Zr2AlN (R-3m), on the lattice of Ti2AlN by PBEsol → ρλ perpendicular to the c-axis 14.82 10⁻¹⁶ Ω m², ρλ product along [001] 16.80 10⁻¹⁶ Ω m²
PdInSn (P63mc, No. 186) by PBEsol → ρλ perpendicular to the c-axis 10.38 10⁻¹⁶ Ω m², ρλ product along [001] 16.27 10⁻¹⁶ Ω m², isotropic Poisson ratio (VRH) 0.387, v_L (polycrystal) 3.419 km s⁻¹, polycrystalline transverse sound velocity 1.468 km s⁻¹, elastic Debye temperature θ_D 176.7 K
YNi2In (R-3m) by r2SCAN → ρλ perpendicular to the c-axis 8.211 10⁻¹⁶ Ω m², ρλ product along [001] 17.90 10⁻¹⁶ Ω m²
V2In (I4/mmm) by r2SCAN → ρλ perpendicular to the c-axis 8.892 10⁻¹⁶ Ω m², ρλ product along [001] 50.16 10⁻¹⁶ Ω m²
RuPt (P-6m2, No. 187) by PBEsol → ρλ perpendicular to the c-axis 5.156 10⁻¹⁶ Ω m², ρλ product along [001] 4.978 10⁻¹⁶ Ω m²
LuYRu2Si2 (P4mm, No. 99) by PBEsol → ρλ perpendicular to the c-axis 15.95 10⁻¹⁶ Ω m², ρλ product along [001] 16.69 10⁻¹⁶ Ω m², isotropic Poisson ratio (VRH) 0.272, v_L (polycrystal) 5.079 km s⁻¹, polycrystalline transverse sound velocity 2.842 km s⁻¹, elastic Debye temperature θ_D 357.3 K
MgSc2C (R-3m) by r2SCAN → ρλ perpendicular to the c-axis 13.27 10⁻¹⁶ Ω m², ρλ product along [001] 222.4 10⁻¹⁶ Ω m²
HfS (P63/mmc, No. 194) by r2SCAN → ρλ perpendicular to the c-axis 19.93 10⁻¹⁶ Ω m², ρλ product along [001] 23.33 10⁻¹⁶ Ω m²
LaRhNiGa2 (I-4m2, No. 119) by PBEsol → ρλ perpendicular to the c-axis 17.14 10⁻¹⁶ Ω m², ρλ product along [001] 7.844 10⁻¹⁶ Ω m², isotropic Poisson ratio (VRH) 0.333, v_L (polycrystal) 4.483 km s⁻¹, polycrystalline transverse sound velocity 2.245 km s⁻¹, elastic Debye temperature θ_D 287.6 K
YPtP (P-6m2) by WC → ρλ perpendicular to the c-axis 21.04 10⁻¹⁶ Ω m², ρλ product along [001] 13.95 10⁻¹⁶ Ω m²
Y4MgAg (P4/mmm, No. 123) by PBEsol → ρλ perpendicular to the c-axis 11.58 10⁻¹⁶ Ω m², ρλ product along [001] 23.91 10⁻¹⁶ Ω m², isotropic Poisson ratio (VRH) 0.328, v_L (polycrystal) 3.806 km s⁻¹, polycrystalline transverse sound velocity 1.926 km s⁻¹, elastic Debye temperature θ_D 214.3 K
TiZr2 (I4/mmm, No. 139) by r2SCAN → ρλ perpendicular to the c-axis 9.983 10⁻¹⁶ Ω m², ρλ product along [001] 7.947 10⁻¹⁶ Ω m²
LaMgZn2Al2 (P-3m1, No. 164) by PBEsol → ρλ perpendicular to the c-axis 17.99 10⁻¹⁶ Ω m², ρλ product along [001] 11.97 10⁻¹⁶ Ω m², isotropic Poisson ratio (VRH) 0.261, v_L (polycrystal) 4.987 km s⁻¹, polycrystalline transverse sound velocity 2.835 km s⁻¹, elastic Debye temperature θ_D 346.1 K
SrRuGa (P4/nmm, No. 129) by PBEsol → ρλ perpendicular to the c-axis 16.55 10⁻¹⁶ Ω m², ρλ product along [001] 30.75 10⁻¹⁶ Ω m², isotropic Poisson ratio (VRH) 0.277, v_L (polycrystal) 3.474 km s⁻¹, polycrystalline transverse sound velocity 1.931 km s⁻¹, elastic Debye temperature θ_D 224.7 K
HfTi2 (P6/mmm, No. 191), on the lattice of HfZr2 by r2SCAN → ρλ perpendicular to the c-axis 38.41 10⁻¹⁶ Ω m², ρλ product along [001] 52.73 10⁻¹⁶ Ω m²
NbPd2Al3 (P4/mmm, No. 123) by PBEsol → ρλ perpendicular to the c-axis 14.77 10⁻¹⁶ Ω m², ρλ product along [001] 12.31 10⁻¹⁶ Ω m², isotropic Poisson ratio (VRH) 0.339, v_L (polycrystal) 5.824 km s⁻¹, polycrystalline transverse sound velocity 2.875 km s⁻¹, elastic Debye temperature θ_D 391.0 K
Sr2MgAl (R3m), on the lattice of Sr2MgZn by PBEsol → ρλ perpendicular to the c-axis 18.62 10⁻¹⁶ Ω m², ρλ product along [001] 17.53 10⁻¹⁶ Ω m²
fluorite-type NiSi2, +2.4% biaxial strain in the (111) plane by r2SCAN → ρλ perpendicular to the c-axis 12.42 10⁻¹⁶ Ω m², ρλ product along [001] 15.51 10⁻¹⁶ Ω m², energy relative to the unstrained structure 14.24 meV/atom, mean biaxial stress (tension positive) 6.771 GPa
Ni2Cu2Ge (P-3m1, No. 164) by PBEsol → ρλ perpendicular to the c-axis 7.599 10⁻¹⁶ Ω m², ρλ product along [001] 8.671 10⁻¹⁶ Ω m², isotropic Poisson ratio (VRH) 0.373, v_L (polycrystal) 5.066 km s⁻¹, polycrystalline transverse sound velocity 2.281 km s⁻¹, elastic Debye temperature θ_D 328.7 K
SrCu2GeP (I4mm, No. 107) by PBEsol → ρλ perpendicular to the c-axis 16.98 10⁻¹⁶ Ω m², ρλ product along [001] 21.28 10⁻¹⁶ Ω m², isotropic Poisson ratio (VRH) 0.231, v_L (polycrystal) 5.201 km s⁻¹, polycrystalline transverse sound velocity 3.078 km s⁻¹, elastic Debye temperature θ_D 395.3 K
ScPtPdZn (I-4m2, No. 119) by r2SCAN → ρλ perpendicular to the c-axis 30.30 10⁻¹⁶ Ω m², ρλ product along [001] 6.516 10⁻¹⁶ Ω m²
WRh2Al (I4/mmm), on the lattice of TaRh2Al by optPBE-vdW → ρλ perpendicular to the c-axis 8.054 10⁻¹⁶ Ω m², ρλ product along [001] 9.336 10⁻¹⁶ Ω m²
NbNiSn (P63/mmc, No. 194) by PBEsol → ρλ perpendicular to the c-axis 21.40 10⁻¹⁶ Ω m², ρλ product along [001] 12.92 10⁻¹⁶ Ω m², isotropic Poisson ratio (VRH) 0.335, v_L (polycrystal) 5.286 km s⁻¹, polycrystalline transverse sound velocity 2.634 km s⁻¹, elastic Debye temperature θ_D 349.1 K
MgTa2C (R3m) by r2SCAN → ρλ perpendicular to the c-axis 30.14 10⁻¹⁶ Ω m², ρλ product along [001] 26.04 10⁻¹⁶ Ω m²